{"formula": "double perovskite lanthanum magnesium titanate", "case": "vacant Ti site (Va_Ti), in the growth regime where the defect forms most readily", "xc": "r2SCAN with HSE06 band edges", "remark": "further charges may be stable", "formation energy with the Fermi level at midgap [eV]": 2.34}
{"formula": "(0001) InGeTe3 surface", "sg": "P-31m", "case": "terminated by 3 Te over Ge", "xc": "r2SCAN+rVV10", "work of cleavage [meV/Å^2]": 17.9, "half the trace of the surface stress tensor (tensile positive) [N/m]": 0.1}